CrNbTe4 (Cmmm) by DFT-PBEsol => D(E) averaged from about 0.2 eV below to about 0.2 eV above E_F 0.685 states/eV per atom, degree of spin polarisation around E_F 20.12 %